DFT results

According to r2SCAN, KLiS (P6$_{3}$/mmc, #194) has a volume per atom of 22.7 Å^3/atom. According to r2SCAN, LuFeC2 (Amm2) has a volume per atom of 11.6 Å^3/atom. At the r2SCAN+rVV10 level, Sr$_{3}$ZnSe$_{4}$ (P$\bar{4}$3m, #215) shows a volume per atom of 35.5 Å^3/atom. At the r2SCAN+U level, α-MnB$_{2}$O$_{4}$ shows a volume per atom of 8.3 Å^3/atom.